Computed values

triclinic Ba3As2O6 [P-1]; HSE06; calculated band gap: 4.58 eV
Rh2NiSn [Fm-3m]; r2SCAN; calculated band gap: 0.00 eV
tetragonal AgAl3As2Te2 [P-4m2]; HSE06; calculated band gap: 1.53 eV
La3Ga5ZrO14 [P321]; HSE06; calculated band gap: 5.59 eV